1. ScAl [Pm-3m], dissolved Ca, rich limits set by the pure elements or spontaneous vacancies, ignoring other compounds: RPBE on r2SCAN geometries (remark: the same calculation in r2SCAN missed its lab check; this route is in doubt) Q (V_Sc mechanism, equilibrium, Sc-rich, from the most stable site) 2.46 eV, equilibrium activation energy for diffusion by the Al vacancy mechanism, relative to its most stable site (Sc-rich limit) 3.11 eV, equilibrium activation energy for diffusion by the Sc vacancy mechanism, relative to its most stable site (Al-rich limit) 1.59 eV, Q (V_Al mechanism, equilibrium, Al-rich, from the most stable site) 5.70 eV